Within harmonic transition-state theory on optB88-vdW//rev-vdW-DF2, the surface step C$_{2}$H$_{5}$* + O* → CH$_{3}$CH* + OH* on the (0001) face of ruthenium (remark: the same calculation in rev-vdW-DF2 missed its lab check on barriers) is found to have a log10 of the forward rate constant in s⁻¹ at 200 °C, per site at unit coverages of -0.7, a log10 of the forward rate constant in s⁻¹ at 300 °C, per site at unit coverages of 1.7, a log10 of the forward rate constant in s⁻¹ at 400 °C, per site at unit coverages of 3.5 and a log10 of the reverse rate constant in s⁻¹ at 300 °C, per site at unit coverages of 3.6.
a two-atom system of uncharged O and P in free space (lowest state found, referenced to the free atoms) was studied in scalar-relativistic r2SCAN (remark: not checked against measurements), where its E$_{int}$ at R = 0.35 Å equals 826.5 eV, its E$_{int}$ at R = 0.4 Å equals 585.0 eV, its E$_{int}$ at R = 0.45 Å equals 427.2 eV, its E$_{int}$ at R = 0.5 Å equals 321.5 eV, its E$_{int}$ at R = 0.6 Å equals 196.5 eV and its E$_{int}$ at R = 0.7 Å equals 122.4 eV.
An O atom (bonded to 3 In and 1 Ga; to 2 In and 1 Ga without the defect; 3.49 Å from the defect) at interstitial H (charge +1; as a hydroxyl; nearest metals Zn at 2.4 Å, Ga at 2.5 Å, Ga at 2.6 Å, In at 2.8 Å and In at 3.0 Å) in InGaZnO$_{4}$ in a low-density amorphous state at 4.75 g/cm³ was studied in r²SCAN (remark: not checked against measurements; a learned potential made the glass; includes a lasting rearrangement of the glass; without the cell's charged background, about 0.2 eV higher per unit of positive charge; with the core hole its sign may differ), where its initial-state contribution to the O 1s binding energy shift from the average over O atoms in the defect-free film equals 0.62 eV and its initial-state ΔBE(O 1s) vs. the same atom without the defect equals 0.44 eV.
Within r2SCAN ΔSCF on r2SCAN+rVV10 geometries, an N atom (bonded to N, and to Si of the surface) of intact adsorbed N2O on bare Si(100) in the p(2×2) buckled-dimer reconstruction (coverage 0.85 × 10¹⁴ cm⁻²) (remark: at best metastable, as a reacted form is lower; less sure, as electrons probably drifted into a level that the hole pulls down) is found to have a N 1s BE (vs. E$_{vac}$ of the adsorbate-free surface, one-point calibration to experiment) of 402.44 eV.
A Cl atom (bonded to Mo, and to Hf of the surface) of intact adsorbed MoO2Cl2 on hydroxylated m-HfO$_{2}$($\bar{1}$11) with terminal and bridging OH coverages of 2.3 and 2.3 nm⁻² (coverage 0.76 × 10¹⁴ cm⁻²) was studied in HSE06 ΔSCF on r2SCAN+rVV10 geometries (remark: its lab check passed, but had no case like this), where its Cl 2p3/2 BE (vs. E$_{vac}$ of the adsorbate-free surface, one-point calibration to experiment) equals 203.78 eV.
LaPdSb in P63/mmc (r2SCAN structure) was studied in HSE06 (remark: without dispersion, so weakly bound layers or chains may lie too far apart; its Fermi surface is small, so slight doping could change this greatly), where its ballistic conductance per unit area across the (0001) plane equals 0.0287 ×10¹⁵ S/m², its ballistic conductance per unit area across the (10$\bar{1}$0) plane equals 0.0555 ×10¹⁵ S/m², its ballistic conductance per unit area across the (11$\bar{2}$0) plane equals 0.0558 ×10¹⁵ S/m² and its ballistic conductance per unit area across the (10$\bar{1}$1) plane equals 0.0516 ×10¹⁵ S/m².
Fe on In's site in bixbyite In2O3 in Ia-3 (charge 0, spin 5/2, on the In site with 6 O at a mean 2.19 Å, about C2 symmetry, nucleus: In with 6 O at 2.17 to 2.21 Å, 3.8 Å from the atom with the most spin, mean of 2 alike) was studied in r2SCAN on HSE06 geometries (remark: the isotropic part lacks core polarization), where its A$_{iso}$(¹¹⁵In) equals 5.17 MHz and its axial hyperfine parameter b for indium-115 (with A∥ = a + 2b) equals 0.67 MHz.
a two-atom system of uncharged Mo and Sn in free space (head-on impact, CM-frame energies, lowest electronic state obtained) was studied in scalar-relativistic ωB97M-V (remark: not checked against measurements), where its closest-approach distance at 1000 eV equals 0.702 Å and its closest-approach distance at 3000 eV equals 0.501 Å.
B on Si's site next to Mg on Si's site in alpha-quartz SiO2 in P3221 (charge -2, spin 1/2, about C1 symmetry, nucleus: O with 1 B at 1.47 Å and 1 Mg at 2.00 Å, with the most spin) was studied in PBEsol on HSE06 geometries, where its ¹⁷O A$_{iso}$ equals -26.8 MHz, its ¹⁷O dipolar hyperfine coupling T (A∥ = a$_{iso}$ + 2T) equals -113 MHz, its ¹⁷O quadrupole coupling constant equals -12.1 MHz and its Voronoi atomic spin population ρ equals 0.757 electrons.
amorphous indium gallium zinc oxide (In:Ga:Zn = 3:1:2 in atomic ratio) with interstitial hydrogen (+1 charge, hydroxyl H on an O linked to Zn at 2.01 Å and In at 2.14, 2.21 Å, next O at 1.46 Å from H) was studied in r²SCAN (remark: a learned potential made the glass; this method's wavenumbers just missed their lab check), where its calculated harmonic O-H stretch frequency equals 2367 cm^-1, its O–H bond length equals 1.036 Å and its Bader net charge on hydrogen equals 0.64 e.
Vanadium replacing B in BN in F$\bar{4}$3m, #216 (most stable configuration of each charge state) was studied in HSE06 (remark: not checked against measurements), where its formation energy change ΔE$_{form}$ of the defect in charge state 0 for a -1.5% hydrostatic change in cell volume equals 418 meV, its formation energy change ΔE$_{form}$ of the defect in charge state 0 for a +1.5% hydrostatic change in cell volume equals -408 meV, its change in defect formation energy at -2% biaxial strain in the (001) plane, most favorable orientation, charge state 0 equals 857 meV, its change in defect formation energy at +2% biaxial strain in the (001) plane, most favorable orientation, charge state 0 equals -858 meV, its strain-induced shift in formation energy for the lowest-energy defect orientation, uniaxial stress along [110], -1% strain, q = 0 equals 213 meV and its strain-induced shift in formation energy for the lowest-energy defect orientation, uniaxial stress along [110], +1% strain, q = 0 equals -220 meV.
Within RPBE-D3//r2SCAN+rVV10, MoO$_{2}$Cl$_{2}$ on GaN(0001) where each top Ga atom carries either OH (three in four) or H$_{2}$O (one in four) (molecular adsorption, coverage 0.95 nm⁻²) (remark: not checked against measurements; the slab has an unscreened polarization field; the surface is metastable, as it has a lower form; a bond of the surface opens) is found to have an energy of adsorption, negative when adsorption is favorable of -0.62 eV.
S replacing O (SO) in baddeleyite (ZrO$_{2}$) (at the O site with 3 Zr neighbors (average distance 2.09 Å), spin moment 0 μB in the +6 charge state and 1 μB in the +5 charge state, with the +5 charge state in a metastable structure) was studied in HSE06 (remark: it has rearranged away from the named sites; one charge is never the lowest (negative U); an unsure charge correction; the host also self-traps holes; such values missed their lab check), where its spectral width of the emission at T = 0 K (h⁺ capture, initial q = +5) equals 0.55 eV.
SrTiO$_{3}$ with the perovskite structure (coherently strained (111) film, biaxial ε$_{∥}$ = 0%, R3c symmetry, referred to pseudocubic axes with c ≥ b ≥ a) was studied in r2SCAN+rVV10 (remark: this method missed its lab check; functionals disagree on whether it's polar; the cell is polar, so this may be a frozen ferroelectric's response; its symmetry isn't settled; r2SCAN+rVV10 missed a lab check of how strain shifts anatase's soft mode; omits the quantum motion that keeps real SrTiO3 non-polar), where its soft-mode frequency ω$_{s}$ in the a direction equals 18 cm^-1, its soft-mode frequency (E ∥ b) equals 18 cm^-1, its c-axis soft-mode frequency equals 18 cm^-1, its soft-mode fraction of the ionic dielectric constant along a equals 0.34, its proportion of the ionic dielectric response along b arising from the soft phonon equals 0.38 and its soft-mode fraction of the ionic dielectric constant along c equals 0.38.
Within B2GP-PLYP-D3(BJ)//ωB97X-D3(BJ), the capture of a free electron by vapor-phase Rh(CO)$_{4}$ with dissociation to Rh(CO)$_{3}$⁻ + CO (remark: not checked against measurements) is found to have a thermochemical threshold at 0 K of -1.65 eV.
the reaction of the silicon oxynitride model cluster Si(NH$_{2}$)(OH)$_{2}$-OSiH$_{3}$ with HF and H$_{3}$O⁺ in water to break the Si–O bond (1 M pre-complexed etchant, +3 explicit H2O, associative route) was studied in PBE0-D3(BJ)/SMD//B3LYP-D4 (remark: this method missed its lab check; probably overstates the barrier, as another protonated group would leave first), where its Gibbs energy of activation at 25 °C taken as the largest increase from the reactants or any preceding minimum equals 50.5 kJ/mol and its base-10 logarithm of the per-bond Eyring rate in s⁻¹ at 25 °C and a pre-associated etchant concentration of 1 mol L⁻¹ equals 4.0.
Within harmonic transition-state theory on r2SCAN+rVV10//rev-vdW-DF2, the reaction Ni(tmeda)Cl2* + H* → Ni(tmeda)Cl* + HCl* on Ni/Si-terminated NiSi(111) (tmeda: tetramethylethylenediamine) (remark: the same calculation in rev-vdW-DF2 missed its lab check on barriers; only an estimate, as no saddle converged; further bonds break past the saddle) is found to have a log10 of the forward rate constant in s⁻¹ at 200 °C, per site at unit coverages of -2.2, a log10 of the forward rate constant in s⁻¹ at 300 °C, per site at unit coverages of 0.4, a log10 of the forward rate constant in s⁻¹ at 400 °C, per site at unit coverages of 2.3 and a log10 of the reverse rate constant in s⁻¹ at 300 °C, per site at unit coverages of 1.7.
Within LDA on r2SCAN+rVV10 geometries, a free-standing (101) film of 6 cation layers cut from rutile (P42/mnm) GeO2 (2×1 cell, with 1 NH3 taken up on each face per 46 Å² cell) (remark: not checked against measurements) is found to have a surface energy γ (mean of both faces, relative to the crystal and free NH3 at 0 K) of 1.18 J/m2, an energy relative to bulk rutile (P42/mnm) and isolated NH$_{3}$ at 0 K of 283.8 meV per cation and an integral adsorption energy per NH$_{3}$, starting from the uncovered film (negative for exothermic uptake) of -2.215 eV.
a Si dangling bond back-bonded to three Si atoms near the Al$_{2}$O$_{3}$/Si(001) interface (0.5 Å into the Si from interface 2, the lower (001) face of Si against Al2O3, total charge +1, reaction: Si-H + H in a bond of the channel → bare Si + H2) was studied in r²SCAN (remark: one path at one site in one model; the same calculation in HSE06 missed its lab check), where its ΔE‡ (forward) equals 0.83 eV, its activation energy for the reverse reaction, E$_{a}$,r equals 0.52 eV and its ΔE$_{rxn}$ equals 0.31 eV.
A Cl atom (bonded to 3 Cu of the surface; one of 2 alike) of reacted GaCl3 (split into ClGa (on Cu) and 2 × Cl (on Cu)) on pristine Cu(111) (coverage 1.14 × 10¹⁴ cm⁻²) was studied in RPBE ΔSCF on r2SCAN+rVV10 geometries (remark: its lab check passed, but had no case like this; other products may be lower), where its Cl 2p3/2 binding energy (referenced to the Fermi level, calibrated to one measured line) equals 198.35 eV.
Al/Sc-terminated Al$_{3}$Sc(111) with one Al atom 4.9 Å below the surface replaced by H (H sits at the side of the vacancy, whose formation is included) was studied in BEEF-vdW on rescaled rev-vdW-DF2 geometries (remark: the same calculation in rev-vdW-DF2 missed its lab check on pure metals), where its substitution energy (H taken from gaseous ½ H2, Al returned to solid Al) equals 1.79 eV.
The reaction [C4H9S]* + Mo(CO)6 → [C4H9S]Mo(CO)5* + CO at a full inhibitor layer of butanethiol (bound by BuSH → C4H9S* + ½ H2; 5.9 per nm²), less one molecule per cell, on bare Mo(110) surface (in-plane cell area 1.54 nm²) was studied in r2SCAN+rVV10 (remark: not checked against measurements; from a constrained structure, not a true saddle), where its TS energy relative to separated reactants equals 1.99 eV and its surface reaction barrier starting from the adsorbed state equals 2.50 eV.
Within LDA, an antiparallel bilayer of MoSe2 sliding from AbA BaB to AbA CbC stacking (bottom-up stacking notation, uppercase anions) (remark: not checked against measurements; the LDA lacks long-range dispersion) is found to have an AbA BaB interlayer binding energy of 13.76 meV/Å².
Within PBEsol + Boltzmann transport with a constant mean free path, YRh2Si2 in I4/mmm (r2SCAN structure) (remark: not checked against measurements) is found to have a three-axis-averaged transverse orbital Δρ/ρ(0) at Bℓ = 100 T nm (ℓ the mean free path) of 1.0 %, a three-axis-averaged transverse orbital Δρ/ρ(0) at Bℓ = 1000 T nm (ℓ the mean free path) of 23 %, a longitudinal Lorentz-force magnetoresistance Δρ/ρ$_{0}$ (three-axis mean, B × mean free path = 100 T nm) of 0.46 % and a longitudinal Lorentz-force magnetoresistance Δρ/ρ$_{0}$ (three-axis mean, B × mean free path = 1000 T nm) of 13 %.
Interstitial Al in C in Fd-3m was studied in HSE06 (remark: a lower state may be missing; not converged with the cell's size; this method missed its lab check on levels), where its zero-phonon line for electron capture in charge state 0 equals 2.90 eV, its reorganization energy for electron capture by the q = 0 defect equals 0.37 eV, its average phonon energy for electron capture in charge state 0 equals 90 meV, its lower bound on the Huang–Rhys factor S for electron capture in charge state 0 equals 4.1, its classical activation energy for non-radiative electron capture by a centre of charge 0 equals 4.39 eV and its PL band maximum ħω_max for radiative capture of a CBM electron in charge state 0 equals 2.53 eV.
A free-standing 0.73 nm thick (11-20) film of TaN in P$\bar{6}$m2, #187 (conduction along [1$\bar{1}$00] at 300 K, 5 atomic planes thick) was studied in r²SCAN (remark: not checked against measurements; magnetic here, unlike the bulk, perhaps spuriously; functionals differ widely on its moments; very sensitive to the Fermi level), where its ballistic conductance per unit width equals 1.21 G₀/nm, its G$_{ballistic}$/A equals 0.128 ×10¹⁵ S/m², its per-area ballistic conductance ratio (G/A)/(G/A)_bulk equals 3.57, its conductivity normalised by its bulk value at the same constant τ equals 1.12 and its relative contribution of the higher-conductance spin channel to the ballistic conductance equals 51 %.
Zr$_{2}$Si in I4/mcm, #140 (stoichiometric composition) was studied in r2SCAN + transition-state theory with r2SCAN vibrations (remark: this method missed its lab check on diffusion in compounds; a lower path may exist), where its E$_{a}$(Si, ⊥ c, 300 °C) for net transport, non-tracer equals 5.33 eV, its log10[D_Si (cm² s⁻¹)] for net mass transport, not tracer diffusion, at 100 °C, ⊥ c equals -71.5, its log10[D_Si (cm² s⁻¹)] for net mass transport, not tracer diffusion, at 300 °C, ⊥ c equals -46.4, its log10[D_Si (cm² s⁻¹)] for net mass transport, not tracer diffusion, at 400 °C, ⊥ c equals -39.4, its pre-exponential factor of the net-transport (non-tracer) diffusion coefficient of Si in the basal plane equals 3 cm²/s and its activation volume for Si diffusion perpendicular to the c axis, net transport rather than tracer equals 0.52 atomic volumes.
Within a collision-limit estimate on PBE0-D3(BJ), the gas-phase reaction SeMe(NiPr2) → SeMe + NiPr2 (remark: not checked against measurements) is found to have a log10 of an upper bound on the high-pressure rate constant in s⁻¹ at 200 °C of -1.3, a log10 of an upper bound on the high-pressure rate constant in s⁻¹ at 300 °C of 2.3 and a log10 of an upper bound on the high-pressure rate constant in s⁻¹ at 400 °C of 4.8.
Within r2SCAN-D4//ωB97X-D3(BJ), the gas-phase ion-pair dissociation e⁻ + Ga(O)H → GaH⁺ + O⁻ + e⁻ (remark: not checked against measurements) is found to have a thermochemical threshold at 0 K of 11.41 eV.
Within transition-state theory on PBEsol with r2SCAN+rVV10's prefactor, a single Mo adatom on one layer of pseudomorphic Nb on Ta(110) (remark: not checked against measurements; the added element's arrangement is assumed) is found to have a surface-diffusion hop rate per path, lowest-barrier direction, 25 °C of 79000 s⁻¹, a surface-diffusion hop rate per path, lowest-barrier direction, 100 °C of 2.4e+06 s⁻¹, a surface-diffusion hop rate per path, lowest-barrier direction, 250 °C of 1.2e+08 s⁻¹ and a surface-diffusion hop rate per path, lowest-barrier direction, 400 °C of 1e+09 s⁻¹.
Within HSE06, N-decorated O vacancy near the interface of amorphous SiO$_{2}$ on amorphous InGaZnO$_{4}$ (depth in a-InGaZnO$_{4}$ = 0.8 Å, relative to interface 1) (remark: one site in one model; a lower structure may be missing; the passivant doesn't stay bonded at the defect; includes a wider rearrangement of the stack; an unsure charge correction; its depth differs with its charge; not checked against measurements) is found to have a passivation energy with respect to molecular N$_{2}$ for E$_{F}$ at midgap of amorphous InGaZnO$_{4}$ (exothermic < 0) of 0.49 eV and a reaction energy of passivation by NH$_{3}$ with release of 3/2 H$_{2}$, Fermi level at midgap of amorphous InGaZnO$_{4}$ (negative = exothermic) of 1.61 eV.
the gas-phase reaction InCl(OiPr)2 → In(OiPr)2 + Cl was studied in a collision-limit estimate on CCSD(T)//PBE0-D3(BJ) (remark: not checked against measurements), where its log10 of an upper bound on the high-pressure rate constant in s⁻¹ at 200 °C equals -24.0, its log10 of an upper bound on the high-pressure rate constant in s⁻¹ at 300 °C equals -16.8 and its log10 of an upper bound on the high-pressure rate constant in s⁻¹ at 400 °C equals -11.8.